First-principles data

tetragonal RuPt4Ni3 [I4/mmm, No. 139] | MACE-MPA-0 (machine-learned potential) | E_f -0.04 eV atom⁻¹
orthorhombic CuTe5 [Cmmm, No. 65] | r²SCAN | DOS near EF (about ±0.2 eV) 0.347 states/eV per atom